DFT results

crystal & symmetry & method & average volume per atom [Å3/atom] \\
\hline
Ag$_{12}$Ga$_{5}$Sr$_{2}$ & R-3m & r2SCAN & 19.4 \\
C$_{2}$F$_{2}$O$_{6}$Pb$_{2}$Ra & R-3m & r²SCAN+rVV10 & 14.0 \\